Ruddlesden–Popper Li2SrNb2O7 (I4/mmm), ε_biax = -1% in the (001) plane
functional: DFT (PBE)
theoretical smallest direct gap: 1.990 eV

WSTe (Cm)
functional: PBE+D3(BJ)
volume: 21.5 Å³/atom